| Compound | System | Method | Remark | Result |
|---|---|---|---|---|
| 2H-AlN | W_Al center, charge +2, spin 1/2, about Cs symmetry, nucleus: Al with 4 N at 1.86 to 1.95 Å, 3.21 Å from the atom with the most spin, mean of 2 alike | DD-PBE0 on HSE06 geometries | - | ²⁷Al quadrupolar coupling constant 7.27 MHz; spin density integrated over the atom's Voronoi cell 0.006 electrons |
| amorphous indium gallium oxide with an atomic In:Ga ratio of 2:1 | O atom (bonded to 3 In and 1 Ga; 3.35 Å from the defect) at interstitial H (charge -1; as a hydroxyl; nearest metals In at 2.1 Å, In at 2.4 Å, In at 2.4 Å, In at 2.7 Å and In at 2.8 Å) | DFT (r2SCAN) | not checked against measurements; a learned potential made the glass; the structure isn't a minimum in HSE06; it may ionize in a larger cell; metals trap two of the electrons, and in HSE06 such forms are almost never as stable as charge +1; without the cell's charged background, about 0.2 eV higher per unit of positive charge; with the core hole its sign may differ | O 1s BE shift (initial state only) vs. mean O BE of the defect-free film 0.45 eV; defect-induced initial-state shift in the O 1s binding energy of the same atom -0.09 eV |